compound  case  theory  magnetic moment within the H's atomic spheres (at 2.22 fs) [μB]  magnetic moment within the H's atomic spheres (at 5.2 fs) [μB]  magnetic moment within the H's atomic spheres (at 9.7 fs) [μB]  magnetic moment within the H's atomic spheres (at 15.96 fs) [μB]  magnetic moment within the H's atomic spheres (at 25.19 fs) [μB]  magnetic moment within the H's atomic spheres (at 33.93 fs) [μB]
Si0.5Ge0.5(100)-(2×1), with one H on each dimer atom, then modified (added HCl: 4.9 per nm²)  recoil ejection of H from the surface, kick along the outward normal to the H atom, which has 1 H-Ge bond to the surface and lies 1.98 Å below the highest atom, 1.22 nm² cell at 0 K, one trajectory after a recoil of 3.443 eV  r²SCAN molecular dynamics  0.00  0.00  0.33  0.37  0.38  0.38